Calculated properties

Compound; System; Method; Remark; Log10 of the net rate per site in s⁻¹, ignoring competing reactions (150 °C); Log10 of the net rate per site in s⁻¹, ignoring competing reactions (250 °C); Log10 of the net rate per site in s⁻¹, ignoring competing reactions (350 °C); Log10 of the net rate per site in s⁻¹, ignoring competing reactions (450 °C)
methylated amorphous SiO2 (a model of SiOCH), with 2.8 Si-CH3 and 1.4 OH per nm²; reaction O-H* + SiH3Cl → O-SiH3* + HCl, 1.45 nm² cell, gas at 10 Pa; transition-state theory on ωB97M-V//r2SCAN+rVV10; "r2SCAN+rVV10 missed its lab check on sticking probabilities; one patch of a glass that a learned potential made; the slab may have a lower form"; -7.5; -5.9; -4.9; -4.1